{"formula": "Pm-3m NbIr3(111) on P-6m2 MoP(0001)", "xc": "r2SCAN+rVV10", "work of separation [J/m²]": 5.56, "shortest distance across [Å]": 2.46, "contact potential [eV]": 1.07}